compound; space group; case; theory; result
KNa2CuAg2As2; C2/m; neutral Ag vacancy; DFT-r2SCAN; change in total cell magnetization due to one vacancy 0.00 μ_B
orthorhombic RbTaMoSe4; No. 25; neutral selenium-site vacancy; r2SCAN+rVV10; change in total cell magnetization due to one vacancy 0.00 μ_B
cubic MgPtGa; No. 216; -; DFT-r2SCAN; magnetization M 0.00 μ_B/atom
tetragonal AgInSiSe4; No. 82; aluminum-for-silicon substitution; the study of a defect (r2SCAN, along one configuration coordinate); "full width at half height of the defect luminescence band at 300 K 0.27 eV; total Huang-Rhys (HR) factor of the defect centre 8.6"
rhombohedral CdAlSbS; No. 160; -; a fit to the RPA's screening (on r2SCAN's bands); inverse screening length μ 1.17 Å⁻¹
La2SnO5; Pnma; -; DFT-HSE06; theoretical Eg 4.62 eV
orthorhombic AgCr2F7; No. 74; -; DFT-r2SCAN; "modulus of elasticity in shear 34 GPa; Young's modulus of elasticity 82 GPa"
rhombohedral Hf6Pd4Pt3Ge4As3; No. 146; -; DFT-r2SCAN; formation energy per atom -0.83 eV atom⁻¹